First-principles data

1. BaMgCl4 in I4_1/a, no. 88: r²SCAN+rVV10 cell volume per atom 28.2 Å³ per atom
2. UNiSi in Pnma, no. 62: DFT-r2SCAN cell volume per atom 16.9 Å³ per atom
3. Rb4Co3FeO8 in P4mm, no. 99: r²SCAN+U cell volume per atom 15.6 Å³ per atom
4. LiReF8 in P4/nnc, no. 126: DFT-r2SCAN cell volume per atom 12.1 Å³ per atom